Calculated properties

At the DFT-HSE06 level, B on Si's site next to C on Si's site in 4H-SiC [P63mc] (4H polytype, charge 0, spin 1/2, on the quasi-cubic site of Si and the quasi-cubic site of Si, about C1 symmetry) shows a combined contribution of all boron atoms to the net spin magnetisation of 0.02 electrons, a combined contribution of all carbon atoms to the net spin magnetisation of 0.92 electrons and a combined contribution of all silicon atoms to the net spin magnetisation of 0.06 electrons.
At the DFT-HSE06 level, a H_i-C_N pair in c-boron nitride (spin-1/2 center with charge -1, near-Cs symmetry) (remark: this charge is never the stable one) shows a combined contribution of all boron atoms to the net spin magnetisation of 0.68 electrons, a combined contribution of all carbon atoms to the net spin magnetisation of 0.01 electrons, a combined contribution of all hydrogen atoms to the net spin magnetisation of 0.07 electrons and a combined contribution of all nitrogen atoms to the net spin magnetisation of 0.23 electrons.
According to r2SCAN on HSE06 geometries, a Be_Ga-B_Ga pair in wurtzite gallium nitride (spin-1/2 center with charge 0, near-Cs symmetry) has a combined contribution of all boron atoms to the net spin magnetisation of -0.02 electrons, a combined contribution of all beryllium atoms to the net spin magnetisation of 0.00 electrons, a combined contribution of all gallium atoms to the net spin magnetisation of -0.01 electrons and a combined contribution of all nitrogen atoms to the net spin magnetisation of 1.02 electrons.
At the PBEsol on HSE06 geometries level, a H_i-B_Si pair in hafnon (hafnium silicate) (q = -1, S = 1/2, approximately C1 symmetry) (remark: this charge is never the stable one) shows a combined contribution of all boron atoms to the net spin magnetisation of 0.39 electrons, a combined contribution of all hydrogen atoms to the net spin magnetisation of 0.00 electrons, a combined contribution of all hafnium atoms to the net spin magnetisation of 0.12 electrons, a combined contribution of all oxygen atoms to the net spin magnetisation of 0.35 electrons and a combined contribution of all silicon atoms to the net spin magnetisation of 0.14 electrons.
According to DD-PBE0 on HSE06 geometries, an O_C-B_C pair in diamond (carbon) (spin-1/2 center with charge 0, near-Cs symmetry) has a combined contribution of all boron atoms to the net spin magnetisation of 0.00 electrons, a combined contribution of all carbon atoms to the net spin magnetisation of 0.90 electrons and a combined contribution of all oxygen atoms to the net spin magnetisation of 0.09 electrons.